| formula | case | theory | remark | log10(k_rev/s⁻¹) at 300 °C, per site at unit coverages |
|---|---|---|---|---|
| reaction SiH3Cl* → SiH2Cl* + H* on Si-terminated CoSi2(111) precovered with 2.7 Me-amd per nm² | 1.49 nm² cell, Me-amd: N,N'-dimethylacetamidinate | harmonic transition-state theory on rev-vdW-DF2 | this method missed its lab check on clean surfaces' barriers; the layer rearranges into a lower form than its reference; the layer has a lower arrangement that the search missed; DFT didn't follow the whole path | 0.3 |
| cleavage of Si2H6* into SiH3SiH2* and H* on the (100) face of Co/Si-terminated CoSi predosed with 3.2 Me-amd per square nanometre | 1.56 nm² cell, Me-amd: N,N'-dimethylacetamidinate | harmonic transition-state theory on optB88-vdW//rev-vdW-DF2 | the same calculation in rev-vdW-DF2 missed its lab check on clean surfaces' barriers; the layer rearranges into a lower form than its reference; the layer has a lower arrangement that the search missed | 12.3 |